FeB-type YCu, neutral Cu self-interstitial, 32-site supercell by r2SCAN meta-GGA → maximum host-atom displacement Δr_max 0.308 angstrom
Cd₅S₂Se₃ (space group I4̄m2, #119), neutral Cd self-interstitial, 30-site supercell by r2SCAN meta-GGA → maximum host-atom displacement Δr_max 0.202 angstrom
Cr₅S₈ (space group C2/m, #12), neutral N at an interstitial site, 26-site supercell by DFT (PBEsol) (remark: not the ground state) → maximum host-atom displacement Δr_max 0.801 angstrom
YWN₃ (space group Pmc2₁, #26), neutral N vacancy (site 1 of 3), 30-site supercell by r2SCAN meta-GGA → maximum host-atom displacement Δr_max 0.235 angstrom
Pd3NiCu2 (space group P4/mmm), neutral N interstitial, 24-atom cell by DFT (PBEsol) → maximum host-atom displacement Δr_max 0.242 angstrom
Mg₂Pb₅Se₇ (space group P1̄, #2), neutral Mg self-interstitial, 28-site supercell by r2SCAN meta-GGA → maximum host-atom displacement Δr_max 1.170 angstrom
CdHgZn2Te4 (space group Amm2), neutral Te interstitial, 32-atom cell by r2SCAN meta-GGA → maximum host-atom displacement Δr_max 1.456 angstrom
La4AsTe7 (space group P-4m2), neutral Te interstitial, 24-atom cell by r2SCAN meta-GGA → maximum host-atom displacement Δr_max 0.596 angstrom